formula & functional & remark & result \\
\hline
reaction Ru(C2H5)Cp(CO)2* → Ru(C2H4)Cp(CO)2* + H* on Ru(10-11) & rev-vdW-DF2 & this method missed its lab check & forward activation barrier from the adsorbed reactant 0.53 eV; apparent activation barrier, referenced to the gas-phase reactant -2.84 eV \\
reaction Mo(CH2CHCH2)(Cp)* → Mo(CH2CHCH2)* + (Cp)* on Mo(110) & rev-vdW-DF2 & this method missed its lab check; close to its periodic image, so may depend on the cell's size; DFT didn't follow the whole path & forward activation barrier from the adsorbed reactant 0.89 eV \\